AsTe (Fm-3m) (applied [001]–[110] shear of +2.4%) was studied in PBEsol (remark: doubtful: the k-mesh, or the interpolation on it, may be too coarse), where its strain energy E_s equals 0.096 meV atom⁻¹ and its σ_shear equals 0.133 GPa.
Within HSE06, CdZnTiSe4 (I-4) is found to have a formation energy per atom of -0.9 eV/atom.
ZrCu4Ga (F-43m) was studied in r2SCAN-L, where its average volume per atom equals 14 A^3/atom.
Within WC, Mn2Ge (P63/mmc) is found to have an average volume per atom of 12 A^3/atom.
Sr3V2Se7 (I4/mmm) was studied in PET-OMat-S (machine-learned potential), where its average volume per atom equals 26 A^3/atom.
CaLiGa3 (I-4m2) (uniaxial strain ∥ [100]: -1.5%) was studied in r2SCAN, where its average volume per atom equals 19 A^3/atom.
MgBe4SSe4 (R3m) was studied in HSE06, where its computed minimum vertical band gap equals 3.915 eV.
Sr2TiSnO6 (Fm-3m) was studied in mBJ, where its computed minimum vertical band gap equals 4.051 eV.